Simulation summary

1. Ti10SiSb5 (I422): PBEsol, quasi-harmonic to first order PBEsol coefficient of linear thermal expansion (CLTE) at 300 K, averaged over the three axes 9.9 ×10⁻⁶ K⁻¹, average αL (PBEsol, 300–1000 K) 10.6 ×10⁻⁶ K⁻¹, average Grüneisen parameter at 300 K (PBEsol) 1.66, PBEsol thermal pressure coefficient at 300 K 3.72 MPa/K